DFT results

compound	case	functional	remark	energy of the transition state less that on the clean surface, both relative to the gas [eV]
step Ru(CO)5* + O* → Ru(CO)4* + CO2* on Ru(0001) with a preadsorbed O coverage of 5.0 nm⁻²	supercell area of 1.59 nm²	RPBE//rev-vdW-DF2	the barrier may be far too high, as the path may not begin at the reactant's lowest pose; the clean surface was searched harder than the layer; the clean surface's cell may differ in width; the clean surface's value is doubtful	2.30
elementary step Mo(CH2CHCHCH2)3* → Mo(CH2CHCHCH2)2(CH2CHCCH2)* + H* on CH2CHCHCH2-covered Mo(110) with 1.7 preadsorbed CH2CHCHCH2 per nm²	supercell area of 1.75 nm²	RPBE//rev-vdW-DF2	the clean surface was searched harder than the layer	3.07
surface reaction Ir(acac)3(ads) → Ir(acac)2(ads) + acac(ads) on Ir(111) at an initial Al coverage of 11.2 nm⁻²	1.61 nm² cell, acac: acetylacetonate	optB88-vdW//rev-vdW-DF2	the same calculation in rev-vdW-DF2 missed its lab check on clean surfaces' barriers; the surface itself rearranges; the layer rearranges into a higher form than its reference, and a lower one may exist; the search may have missed a lower arrangement of the layer; the clean surface was searched harder than the layer; DFT didn't follow the whole path; the clean surface's value is doubtful; it binds differently on the clean surface	-2.47
surface step CH3OH* → CH3* + OH* on Rh (211) precovered by 1.7 (Cp) per nm²	supercell area of 1.78 nm²	optB88-vdW//rev-vdW-DF2	the same calculation in rev-vdW-DF2 missed its lab check on clean surfaces' barriers; the layer rearranges into a higher form than its reference, and a lower one may exist; the search may have missed a lower arrangement of the layer; the clean surface's cell may differ in width	0.41